revPBE run on YCI, Te(I) defect in a sheet, substitution level 1/8 (remark: doubtful) finished: work function = 4.2 eV
WC run on orthorhombic TiSi (Cmmm), (010) facet, 8.4 Å thick finished: work function = 3.6 eV
LDA run on BiInAsSb (R3m), (11-20) surface, 6.2 Å film finished: work function = 4.3 eV
r²SCAN run on C14 HfAl2 (P63/mmc), (10-10) surface, 4.5 Å film finished: work function = 3.9 eV